At the r2SCANh level, a H_{i}^{×} center in Ni1 O6 Sr1 Te1 (P312, #149) (27-site supercell) shows a computed widest gap near the Fermi level of 1.954 eV, a computed gap between filled and empty levels of 1.954 eV, a net spin moment of the cell of 1 μB and a largest spin moment on one atom of 0.915 μB.
According to r2SCAN, a V_{As}^{×} center (site 3 of 4) in ordered AlP0.375As0.5Sb0.125 (Pm, #6) (64-atom host supercell, chemical potentials taken from the elemental phases) has a defect formation energy of 4.29 eV.
At the r2SCAN level, a F_{O} center (3-fold site) in Au1 Ca1 O6 Pt2 (C2/m, #12) (1 in every 18 substituted) shows a density of states within about 0.4 eV of the Fermi level of 0.271 states/eV per atom.
According to PBEsol, the (101) surface of γ-ZrH (P42/mmc) (8.1 Å film) has a work function of 3.98 eV.
At the DD-r2SCANH level, a V_{H}^{×} center (site 1 of 5) in KMgH9C2O10 (P-1, #2) (46-site supercell) shows a computed widest gap near the Fermi level of 4.620 eV, a computed gap between filled and empty levels of 4.134 eV, a net spin moment of the cell of 1 μB and a largest spin moment on one atom of 0.428 μB.
At the HSE12 level, Cs1 I3 Yb1(100) surface (Pnma, #62) (thickness t = 8.6 Å) (remark: 4f levels left out) shows an ionization energy of 7.00 eV.
According to HSE06, Al substituting for Ni in ZrNiSi (P4/nmm) (1 in 8) has a density of states within about 0.4 eV of the Fermi level of 0.344 states/eV per atom.
According to r2SCAN+D3(BJ), ilmenite-type ZnGeO3 (R-3) has a computed widest gap near the Fermi level of 3.268 eV and a computed gap between filled and empty levels of 3.268 eV.
At the r2SCAN+D3(BJ) level, Te3 Ti1 (P-1, #2) shows a density of states within about 0.4 eV of the Fermi level of 0.338 states/eV per atom.
At the HSE06 level, Zr substituting for Ca in Ca2Pd4Ge3Si (C222) (1 in 6) (remark: doubtful) shows a substitution energy of 0.48 eV.
According to vdW-DF2, Ag1 Ba1 Cr1 Te3 (P21/m, #11) has a largest spin moment on one atom of 2.938 μB.
At the rev-vdW-DF2 level, Pd4S (P-421c) shows a density of states within about 0.4 eV of the Fermi level of 0.634 states/eV per atom.
At the LDA level, Ru3GaAl2 (Cmmm) shows a density of states within about 0.2 eV of the Fermi level of 0.810 states/eV per atom.
At the r2SCAN level, Au1 Nb4(001) surface (C2/m, #12) (thickness t = 16.2 Å) shows a work function of 3.63 eV.
According to r2SCAN, Ge1 Si1 Sn1(010) surface (Imma, #74) (H-terminated 4.2 Å slab) has a distance between the film's outermost nuclei other than H of 2.236 Å and a shortest distance between two atoms other than H of 2.433 Å.
According to SCAN0, a Cl_{Se} center (site 1 of 3) in S1 Se1 (P1, #1) (1 in every 12 substituted) has a computed gap between filled and empty levels of 2.379 eV, a net spin moment of the cell of 1 μB and a largest spin moment on one atom of 0.438 μB.